r2SCAN meta-GGA predicts that Cs2PuF6 (No. 164) has an electron effective mass for density of states calculations of 26 m0, an effective density of states in the conduction band at 300 K of 3.3e+21 cm⁻³, a separation between the lowest conduction band and the next one of the same spin of 0.20 eV, an energy separation to the opposite-spin conduction band minimum of 0.95 eV, a hole DOS mass mdh of 27 m0 and an effective DOS Nv (T = 300 K) of 3.5e+21 cm⁻³.
r²SCAN+rVV10 gives FeTaSe4 (P2/m) an intraband plasma frequency of 1.60 eV, a √⟨v_F²⟩ of 3.03 ×10⁵ m/s, a bulk resistivity × electron mean free path of 64.0 ×10⁻¹⁶ Ω m², a ħω_p,min of 0.64 eV, a maximum plasma energy ħω_p of 2.21 eV and a resistivity–mean free path product along the best axis of 35.4 ×10⁻¹⁶ Ω m².
r²SCAN+U gives AcCoSbO6 (No. 5) a valence-band separation Ev1 − Ev2 within the VBM spin channel of 0.09 eV.
HSE06 hybrid DFT gives RbMgInF6 (No. 74) a calculated band gap Eg of 6.90 eV.